the bond scission of adsorbed CH3C(CH2)CH3 that gives CH3C(CH2)CH2* and H* on ruthenium (0001) was studied in rev-vdW-DF2 (remark: this method missed its lab check), where its activation energy (Ea) relative to the adsorbed reactant state equals 0.54 eV and its Ea,app (from the gas-phase reactant) equals -0.94 eV. chlorine transfer from adsorbed SiCl2F to the Si-terminated (10-11) surface of hexagonal MoSi2 to form adsorbed SiClF was studied in r2SCAN+rVV10//rev-vdW-DF2 (remark: the same calculation in rev-vdW-DF2 missed its lab check; the saddle has no imaginary mode on a rigid slab), where its activation energy (Ea) relative to the adsorbed reactant state equals 0.10 eV. Within r2SCAN+rVV10//rev-vdW-DF2, the transfer of one hydrogen atom from adsorbed C2H5 to the Mo/N-terminated β-Mo2N(001) surface to leave adsorbed CH3CH (remark: the same calculation in rev-vdW-DF2 missed its lab check) is found to have an activation energy (Ea) relative to the adsorbed reactant state of 0.67 eV. Within RPBE//rev-vdW-DF2, the reaction Me-amd* → CH3NC(CH3)NCH2* + H* on Rh(111) (Me-amd: N,N'-dimethylacetamidinate) is found to have an activation energy (Ea) relative to the adsorbed reactant state of 0.72 eV. Within r2SCAN+rVV10//rev-vdW-DF2, the reaction Al(acac)Cl* → AlCl* + acac* on Al/Ir-terminated IrAl(110) (acac: acetylacetonate) (remark: the same calculation in rev-vdW-DF2 missed its lab check; DFT didn't follow the whole path) is found to have an activation energy (Ea) relative to the adsorbed reactant state of 1.57 eV. Mo(C6H6)2* → Mo(C6H6)* + C6H6* on Mo(110) was studied in RPBE//rev-vdW-DF2 (remark: the path may rise further; only an estimate, as no saddle converged), where its activation energy (Ea) relative to the adsorbed reactant state equals 0.07 eV and its Ea,app (from the gas-phase reactant) equals -0.10 eV. Within RPBE//rev-vdW-DF2, the elementary step *CH3NCCH2 → *CH3NCCH + *H over Sc/Si-terminated ScSi(010) (lattice parameters ordered c < a < b) is found to have an activation energy (Ea) relative to the adsorbed reactant state of 0.87 eV and an Ea,app (from the gas-phase reactant) of -0.74 eV. Within optB88-vdW//rev-vdW-DF2, the dissociation of adsorbed HfNBr2 into adsorbed HfBr2 and N on Hf/N-terminated HfN(100) (remark: the same calculation in rev-vdW-DF2 missed its lab check; the program warned about an electronic state) is found to have an activation energy (Ea) relative to the adsorbed reactant state of 3.05 eV.